Pb₅SrTe₆ [C2/m] was studied in PET-OMat-S (machine-learned potential), where its lowest optical phonon at the zone centre (negative if imaginary) equals 20.66 cm⁻¹.

Within PBEsol, Pt₂CaB₂C [I4/mmm] is found to have a formation energy of -0.5 eV per atom.

Within PBEsol, TlLuTe₂ [R-3m] is found to have a shear modulus (Hill average) of 22.73 GPa, a Young's modulus (Hill average) of 56.61 GPa, an elastic constant C11 of 65.09 GPa, an elastic constant C12 of 17.28 GPa and an elastic constant C13 of 26.58 GPa.

Within DD-RSH-CAM, Sr6Bi3IBr2 [C2/m] (+3% biaxial strain in the (001) plane) is found to have a calculated smallest direct gap of 1.691 eV.

Within r2SCAN, Y₃As₂Se [C2/m] is found to have a density of states within about 0.4 eV of the Fermi level of 0.278 states/eV per atom and a highest zone-centre vibration of the computed cell of 208.9 cm⁻¹.

Within r2SCAN, CdCaSrAsSb [Cmc2₁] is found to have a calculated band gap of 1.0 eV.

GaAsTe₂ [R-3m] was studied in PBEsol, where its elastic constant C13 equals 35.74 GPa, its elastic constant C33 equals 71.39 GPa, its elastic constant C44 equals 57.02 GPa, its Poisson's ratio (Hill average) equals 0.215, its longitudinal speed of sound in a polycrystal equals 3.795 km/s and its transverse speed of sound in a polycrystal equals 2.286 km/s.

Within HSE12s, Zn₃Cu₂Sc₃ [P-62m] (same cell size and shape as Sc₃Pd₂Zn₃) is found to have a calculated band gap of 0.0 eV.